Calculated properties

Crystal; Symmetry; Case; observed; Functional; Computed band gap [eV]
ZnSe(010) surface; Pmmn; 12.3 Å thick film; bulk ZnSe (F-43m): band gap 2.69 eV (direct); HSE06 hybrid DFT; 2.71
Cu2HfS3; P21/m; (010) surface, 3.6 Å film; -; DFT (PBEsol); 1.11
BaCuSi; P4/nmm; -; -; DFT (PBEsol); 0.00
PtCu; Pm-3m; -; -; HSE06 hybrid DFT; 0.00
MoPt5Cu4(110) surface; P4/mmm; 5.8 Å thick film; -; HSE06 hybrid DFT; 0.00
Al3AsSb2; P63mc; (10-10) surface, 3.7 Å film; -; HSE06 hybrid DFT; 2.23
Ti2WCu4Al; P21/m; -; -; HSE06 hybrid DFT; 0.00
LiCN; Pnma; -; -; PBEsol+D3; 5.72